When NaFeGe2O6 (space group C2/c) (at 300 K) is calculated with r²SCAN+U, the cutoff frequency for 50% of the phonon heat transport is 64 1/cm and the cutoff frequency for 90% of the phonon heat transport is 206 1/cm.

When SnMg₄Ge (space group #166) (at 600 K) is calculated with r2SCAN, the cutoff frequency for 50% of the phonon heat transport is 69 1/cm and the cutoff frequency for 90% of the phonon heat transport is 203 1/cm.

We ran r2SCAN on LaScTeO6 (space group P-31c) (at 300 K) and found that its cutoff frequency for 50% of the phonon heat transport is 63 1/cm and its cutoff frequency for 90% of the phonon heat transport is 238 1/cm.

When NaSr3SbO6 (space group R-3c) (at 600 K) is calculated with r2SCAN, the cutoff frequency for 50% of the phonon heat transport is 61 1/cm and the cutoff frequency for 90% of the phonon heat transport is 177 1/cm.

When Ga₆Ba₄O₁₂S (space group #217) (at 300 K) is calculated with r2SCAN, the cutoff frequency for 50% of the phonon heat transport is 35 1/cm and the cutoff frequency for 90% of the phonon heat transport is 233 1/cm.

We ran r2SCAN on PtEu₂BaO₅ (space group #117) (at 300 K) and found that its cutoff frequency for 50% of the phonon heat transport is 58 1/cm and its cutoff frequency for 90% of the phonon heat transport is 255 1/cm.

When Al₁₂CaSi₄O₂₇ (space group #147) (at 300 K) is calculated with r2SCAN, the cutoff frequency for 50% of the phonon heat transport is 106 1/cm and the cutoff frequency for 90% of the phonon heat transport is 308 1/cm.

We ran r2SCAN on yttrium disilicide (space group #191) (at 300 K) and found that its cutoff frequency for 50% of the phonon heat transport is 84 1/cm and its cutoff frequency for 90% of the phonon heat transport is 254 1/cm.

We ran r2SCAN on monoclinic scandium oxyfluoride (space group #14) (at 600 K) and found that its cutoff frequency for 50% of the phonon heat transport is 131 1/cm and its cutoff frequency for 90% of the phonon heat transport is 460 1/cm.

We ran r²SCAN+U on Sr2Mn3O8 (space group C2/m) (at 300 K) and found that its cutoff frequency for 50% of the phonon heat transport is 73 1/cm and its cutoff frequency for 90% of the phonon heat transport is 194 1/cm.

We ran r²SCAN+rVV10 on magnesium telluride (space group #166) (at 300 K) and found that its cutoff frequency for 50% of the phonon heat transport is 33 1/cm and its cutoff frequency for 90% of the phonon heat transport is 73 1/cm.

When Bi₂NdO₄Cl (space group #123) (at 300 K) is calculated with r2SCAN, the cutoff frequency for 50% of the phonon heat transport is 62 1/cm and the cutoff frequency for 90% of the phonon heat transport is 290 1/cm.

When TaVO4 (space group P21/c) (at 300 K) is calculated with r²SCAN+U, the cutoff frequency for 50% of the phonon heat transport is 86 1/cm and the cutoff frequency for 90% of the phonon heat transport is 226 1/cm.

When ZnCaPF (space group #129) (at 600 K) is calculated with r2SCAN, the cutoff frequency for 50% of the phonon heat transport is 67 1/cm and the cutoff frequency for 90% of the phonon heat transport is 216 1/cm.

We ran r2SCAN on Ga₅Bi₃O₁₂ (space group #230) (at 300 K) and found that its cutoff frequency for 50% of the phonon heat transport is 35 1/cm and its cutoff frequency for 90% of the phonon heat transport is 223 1/cm.

When zinc titanium nitride (space group #122) (at 300 K) is calculated with r2SCAN, the cutoff frequency for 50% of the phonon heat transport is 71 1/cm and the cutoff frequency for 90% of the phonon heat transport is 132 1/cm.